crystal & symmetry & system & theory & result & measured \\
\hline
hexagonal manganese selenide (MnSe) & P63/mmc, #194 & - & HSE06 hybrid DFT & net moment 0.00 μB per atom & - \\
triclinic Nb2Be2O7 & P-1, #2 & - & HSE06 hybrid DFT & theoretical least direct gap 4.44 eV; theoretical band gap with spin-orbit coupling 4.15 eV; density 4.60 g/cm³; energy above competing phases 43 meV/atom & - \\
monazite-type CaSO4 & P21/c & - & r2SCAN+rVV10 & density 2.99 g/cm³; cohesive energy 5.20 eV/atom & CaSO4 (Cmcm): cohesive energy = 2887.8 kJ/mol (298.15 K, enthalpy of atomisation at 298 K); CaSO4 (anhydrite, Cmcm): density = 3 g/cm³ \\
orthorhombic AgAlAsO4F & Pnna, #52 & temperature: 300 & Boltzmann equation in r2SCAN+rVV10 & mean width of the phonons, as a share of their frequency, in r2SCAN with dispersion forces at 300 K 5.0 %; share of the lattice thermal conductivity that is tunnelling between modes in r2SCAN with dispersion forces at 300 K 52 % & - \\
monoclinic ordered Na0.5Li0.5BaBS3 & P21/c, #14 & - & HSE06 hybrid DFT & theoretical band gap 3.88 eV & - \\
monoclinic NaRb2SbSeS3 & Cm, #8 & - & r2SCAN+rVV10 & net moment 0.00 μB per atom & - \\
tetragonal Al7Ti & P4/mmm, #123 & spin-orbit: if heavy & linear response in r2SCAN & electron-phonon coupling λ 0.60 & - \\
hexagonal SnTi4C3 & P63/mmc, #194 & - & DFT (PBEsol) & shear modulus 138 GPa; Young's modulus 334 GPa & - \\
trigonal InAs2O6 & P-31m, #162 & - & G0W0 from r2SCAN & narrowing of the bands at the Fermi level by G0W0 from r2SCAN -6 %; occupied bandwidth by G0W0 from r2SCAN 3.45 eV; quasiparticle weight Z at the Fermi level by G0W0 from r2SCAN 0.62 & - \\
monoclinic La4GeI5(100) surface & C2/m, #12 & - & r2SCAN+rVV10 & surface energy 0.23 J/m² & - \\
orthorhombic TaCuCs2Se4 & Fddd, #70 & - & r2SCAN meta-GGA & theoretical band gap 1.95 eV & - \\
hexagonal Mo3O3N & P63/m, #176 & - & Meep, on r2SCAN & wire-grid extinction ratio at 193 nm 38.8 dB; wire-grid transmittance at 193 nm 26 % & - \\